Simulation summary

compound, functional, remark, mass density ρ_m [g/cm³], modulus of elasticity in tension [GPa], average cation coordination, average bond length d_avg [Å], energy of formation ΔE_f [eV/atom]
non-crystalline In-Zn-W-Sn-O (cation ratio In:Zn:W:Sn = 47:30:14:9), r2SCAN+rVV10, a learned potential made the glass, 6.661, 93.700, 5.288, 2.070, -1.837